First-principles data

Q: What does ωB97X-D3(BJ) give for gaseous MoMe6 (name: hexamethylmolybdenum)?
A: The center-to-ligand d_min(Mo–C) is 2.109 Å, the longest Mo–C distance from the central atom to a ligand is 2.163 Å, the smallest ∠(C–Mo–C) is 75 deg and the ∠(C–Mo–C)_max is 135 deg.

Q: What does ωB97X-D3(BJ) give for gaseous MoCp2(NH2)⁻ (singlet, anion of: amidobis(cyclopentadienyl)molybdenum)?
A: The center-to-ligand d_min(Mo–C) is 2.215 Å, the longest Mo–C distance from the central atom to a ligand is 2.339 Å, the r(Mo-N) is 2.157 Å, the Cp–Mo–Cp bond angle is 147 deg, the ∠(Cp–Mo–N)_min is 105 deg and the θ_max(Cp–Mo–N) is 108 deg.

Q: What does ωB97X-D3(BJ) give for gaseous MoCp2 (name: bis(cyclopentadienyl)molybdenum)?
A: The center-to-ligand d_min(Mo–C) is 2.252 Å, the longest Mo–C distance from the central atom to a ligand is 2.335 Å and the Cp–Mo–Cp bond angle is 180 deg.

Task: estimate the ωB97X-D3(BJ) result for gaseous MoCp(CO)(NO) (name: carbonyl(cyclopentadienyl)(nitrosyl)molybdenum).
Answer: center-to-ligand d_min(Mo–C) 1.971 Å, longest Mo–C distance from the central atom to a ligand 2.395 Å, r(Mo-N) 1.773 Å, C–Mo–Cp bond angle 120 deg, C–Mo–N interatomic angle 92 deg and Cp–Mo–N bond angle 125 deg

Q: What does ωB97X-D3(BJ) give for gaseous MoCp(CO)3 (name: tricarbonyl(cyclopentadienyl)molybdenum)?
A: The center-to-ligand d_min(Mo–C) is 1.971 Å, the longest Mo–C distance from the central atom to a ligand is 2.369 Å, the smallest ∠(C–Mo–C) is 84 deg, the ∠(C–Mo–C)_max is 99 deg, the min ∠(C–Mo–Cp) is 119 deg and the maximum C–Mo–Cp angle is 128 deg.

Task: estimate the ωB97X-D3(BJ) result for gaseous Mo(C6H6)(CO)2⁻ (doublet, anion of: (benzene)dicarbonylmolybdenum).
Answer: center-to-ligand d_min(Mo–C) 1.969 Å, longest Mo–C distance from the central atom to a ligand 2.289 Å, angle subtended at Mo by two C atoms 85 deg and C-Mo-C6H6 angle 133 degrees

Task: estimate the ωB97X-D3(BJ) result for gaseous Mo(cod)(CO)4 (name: tetracarbonyl(1,5-cyclooctadiene)molybdenum).
Answer: center-to-ligand d_min(Mo–C) 1.993 Å, longest Mo–C distance from the central atom to a ligand 2.403 Å, smallest ∠(C–Mo–C) 85 deg, ∠(C–Mo–C)_max 167 deg, smallest C-Mo-cod angle 96 degrees and largest C-Mo-cod angle 133 degrees

Q: What does ωB97X-D3(BJ) give for gaseous MoCpH⁻ (sextet, anion of: (cyclopentadienyl)hydridomolybdenum)?
A: The center-to-ligand d_min(Mo–C) is 2.490 Å, the longest Mo–C distance from the central atom to a ligand is 2.569 Å, the distance between the central Mo atom and a coordinating H atom is 1.801 Å and the Cp–Mo–H bond angle is 136 deg.

Q: What does ωB97X-D3(BJ) give for gaseous Mo(EtCp)H2⁻ (quintet, anion of: (ethylcyclopentadienyl)dihydridomolybdenum) (remark: a ground state's spin is unsure)?
A: The center-to-ligand d_min(Mo–C) is 2.469 Å, the longest Mo–C distance from the central atom to a ligand is 2.504 Å, the distance between the central Mo atom and a coordinating H atom is 1.796 Å, the smallest EtCp-Mo-H angle is 129 degrees, the largest EtCp-Mo-H angle is 131 degrees and the angle subtended at Mo by two H atoms is 100 deg.

Task: estimate the ωB97X-D3(BJ) result for gaseous Mo(allyl)(CO)2⁺ (singlet, cation of: (allyl)dicarbonylmolybdenum).
Answer: center-to-ligand d_min(Mo–C) 1.959 Å, longest Mo–C distance from the central atom to a ligand 2.255 Å, angle subtended at Mo by two C atoms 81 deg and C-Mo-allyl angle 98 degrees

Q: What does ωB97X-D3(BJ) give for gaseous MoCp⁺ (triplet, cation of: (cyclopentadienyl)molybdenum)?
A: The center-to-ligand d_min(Mo–C) is 2.142 Å and the longest Mo–C distance from the central atom to a ligand is 2.266 Å.

Task: estimate the PBE0-D3(BJ) result for gaseous Mo(PhEt)2 (PhEt: ethylbenzene).
Answer: r_min(Mo–C), centre to ligand 2.261 Å, maximum Mo-C distance between the central atom and its ligands 2.272 Å, q(Mo) of the central atom, IAO 0.37 e and Bader charge of the central Mo atom 0.95 e

Task: estimate the ωB97X-D3(BJ) result for gaseous MoCp2F2 (name: bis(cyclopentadienyl)difluoromolybdenum).
Answer: center-to-ligand d_min(Mo–C) 2.237 Å, longest Mo–C distance from the central atom to a ligand 2.347 Å, distance between the central Mo atom and a coordinating F atom 1.979 Å, Cp–Mo–Cp bond angle 139 deg, Cp–Mo–F bond angle 106 deg and angle subtended at Mo by two F atoms 77 deg

Task: estimate the ωB97X-D3(BJ) result for gaseous MoCp(allyl)(CO) (name: (allyl)(carbonyl)(cyclopentadienyl)molybdenum) (remark: a ground state's spin is unsure).
Answer: center-to-ligand d_min(Mo–C) 1.961 Å, longest Mo–C distance from the central atom to a ligand 2.373 Å, C–Mo–Cp bond angle 119 deg, C-Mo-allyl angle 95 degrees and Cp-Mo-allyl angle 134 degrees

Task: estimate the ωB97X-D3(BJ) result for gaseous Mo(cod)(CO)2⁺ (doublet, cation of: dicarbonyl(1,5-cyclooctadiene)molybdenum).
Answer: center-to-ligand d_min(Mo–C) 1.946 Å, longest Mo–C distance from the central atom to a ligand 2.400 Å, angle subtended at Mo by two C atoms 89 deg, smallest C-Mo-cod angle 94 degrees and largest C-Mo-cod angle 140 degrees

Task: estimate the ωB97X-D3(BJ) result for gaseous MoCp2F2⁺ (doublet, cation of: bis(cyclopentadienyl)difluoromolybdenum).
Answer: center-to-ligand d_min(Mo–C) 2.287 Å, longest Mo–C distance from the central atom to a ligand 2.366 Å, distance between the central Mo atom and a coordinating F atom 1.909 Å, Cp–Mo–Cp bond angle 135 deg, ∠(Cp–Mo–F)_min 106 deg and θ_max(Cp–Mo–F) 107 deg

Task: estimate the ωB97X-D3(BJ) result for gaseous Mo(C2H4)(CO)4⁻ (doublet, anion of: tetracarbonyl(ethylene)molybdenum).
Answer: center-to-ligand d_min(Mo–C) 1.942 Å, longest Mo–C distance from the central atom to a ligand 2.331 Å, smallest ∠(C–Mo–C) 90 deg, ∠(C–Mo–C)_max 173 deg, smallest C-Mo-C2H4 angle 89 degrees and largest C-Mo-C2H4 angle 170 degrees

Q: What does ωB97X-D3(BJ) give for gaseous Mo(EtCp)2H2 (name: bis(ethylcyclopentadienyl)dihydridomolybdenum)?
A: The center-to-ligand d_min(Mo–C) is 2.222 Å, the longest Mo–C distance from the central atom to a ligand is 2.328 Å, the distance between the central Mo atom and a coordinating H atom is 1.668 Å, the EtCp-Mo-EtCp angle is 152 degrees, the EtCp-Mo-H angle is 101 degrees and the angle subtended at Mo by two H atoms is 76 deg.

Task: estimate the ωB97X-D3(BJ) result for gaseous Mo(iPrCp)H⁺ (quartet, cation of: hydrido(isopropylcyclopentadienyl)molybdenum) (remark: a ground state's spin is unsure).
Answer: center-to-ligand d_min(Mo–C) 2.225 Å, longest Mo–C distance from the central atom to a ligand 2.351 Å, distance between the central Mo atom and a coordinating H atom 1.724 Å and H-Mo-iPrCp angle 123 degrees

Q: What does ωB97X-D3(BJ) give for gaseous MoCp(CO)2(NO)⁻ (doublet, anion of: dicarbonyl(cyclopentadienyl)(nitrosyl)molybdenum)?
A: The center-to-ligand d_min(Mo–C) is 1.929 Å, the longest Mo–C distance from the central atom to a ligand is 2.425 Å, the r(Mo-N) is 1.891 Å, the angle subtended at Mo by two C atoms is 80 deg, the C–Mo–Cp bond angle is 126 deg and the C–Mo–N interatomic angle is 95 deg.

Q: What does ωB97X-D3(BJ) give for gaseous Mo(cod)⁻ (doublet, anion of: (1,5-cyclooctadiene)molybdenum) (remark: a ground state's spin is unsure)?
A: The center-to-ligand d_min(Mo–C) is 2.094 Å and the longest Mo–C distance from the central atom to a ligand is 2.106 Å.